First-principles data

| Crystal | Space group | Functional | Onset of direct absorption at 1 per μm [eV] | Theoretical onset above band gap [eV] | Onset of direct absorption at 10 per μm [eV] | Direct absorption at 589 nm [per μm] | Efficiency of an ideal solar cell 0.5 μm thick by direct absorption [%] |
|---|---|---|---|---|---|---|---|
| monoclinic LiVO₂(IO₃)₂ | No. 14 | r2SCAN shifted to the HSE06 gap | 4.28 | 0.10 | 4.46 | 0.00 | 0.0 |
| triclinic C₆H₂₂N₄O₁₆P₄Zn₄ | No. 2 | r2SCAN+rVV10 shifted to the HSE06 gap | 6.86 | 0.53 | 7.60 | 0.00 | 0.0 |